We ran GFN1-xTB (tight binding) on SnBi2Se2Te2 (space group R3m) (-1.6% biaxial strain in the (0001) plane) and found that its energy difference ΔE with respect to the unstrained lattice is 2.715 meV atom⁻¹ and its ⟨σ∥⟩ (tension positive) is -1.025 GPa.
We ran rigid-ion Morse (force field) on dimagnesium silicate (space group Cmc2_1, No. 36) (+2.4% biaxial strain in the (001) plane, other dimensions held) and found that its energy difference ΔE with respect to the unstrained lattice is 12.12 meV atom⁻¹ and its ⟨σ∥⟩ (tension positive) is 7.882 GPa.